AlGa3As2Sb2(010) in No. 8, 6.3 Å slab | GGA-PBEsol | surface energy: 0.61 J/m²
In3Se(10-10) in No. 166, 3.4 Å slab | r2SCAN meta-GGA | surface energy: 0.35 J/m²
AlGaB2P4(010) in No. 8, 5.2 Å slab | r2SCAN meta-GGA | surface energy: 1.13 J/m²
GaNiPdSc(110) in No. 216, 4.3 Å slab | HSE06 hybrid DFT (remark: doubtful: it includes the strain energy of another functional's geometry) | surface energy: 1.23 J/m²